{"formula": "Zn4Hg4SeSTe6", "sg": "Cm", "xc": "GGA-PBEsol", "energy of mixing from Zn2Hg2STe3 and Zn2Hg2SeTe3 in the R3m structure [meV/atom]": -0.242}